Calculated properties

[r2SCAN+rVV10] CdNdCsTe₃ in Cmcm (remark: without LO-TO splitting): highest-frequency Γ mode without LO–TO splitting = 164 1/cm
[r²SCAN] CuPt-ordered GaAs₀.₅P₀.₅ in R3m (remark: without LO-TO splitting): highest-frequency Γ mode without LO–TO splitting = 356 1/cm
[r2SCAN+rVV10] Rb₂N₃I in P4/mbm (remark: without LO-TO splitting): highest-frequency Γ mode without LO–TO splitting = 2106 1/cm
[r2SCAN+rVV10] Ag₂BaGeSe₃S in Cm (remark: has imaginary modes; without LO-TO splitting): highest-frequency Γ mode without LO–TO splitting = 377 1/cm
[r²SCAN] MgGeB₂O₆ in R3̄ (remark: without LO-TO splitting): highest-frequency Γ mode without LO–TO splitting = 1251 1/cm
[r²SCAN] Bi₂DyO₄Cl in P4/mmm (remark: without LO-TO splitting): highest-frequency Γ mode without LO–TO splitting = 553 1/cm
[r2SCAN+rVV10] Zn₂Ba₂Sb₂O in P6₃/mmc (remark: without LO-TO splitting): highest-frequency Γ mode without LO–TO splitting = 516 1/cm
[r²SCAN] GaPd₅As in P4/mmm (remark: has imaginary modes; without LO-TO splitting): highest-frequency Γ mode without LO–TO splitting = 241 1/cm
[r2SCAN+rVV10] ordered BaTe₀.₇₅Se₀.₂₅ in Pmmm (remark: without LO-TO splitting): highest-frequency Γ mode without LO–TO splitting = 124 1/cm
[r2SCAN+rVV10] W₃Se₄S₂ in P6̄m2 (remark: without LO-TO splitting): highest-frequency Γ mode without LO–TO splitting = 425 1/cm
[r²SCAN] Ag₂TiF₆ (silver hexafluorotitanate) in P4₂/mnm (remark: has imaginary modes; without LO-TO splitting): highest-frequency Γ mode without LO–TO splitting = 626 1/cm
[r²SCAN] YAuOSe in P4/nmm (remark: has imaginary modes; without LO-TO splitting): highest-frequency Γ mode without LO–TO splitting = 509 1/cm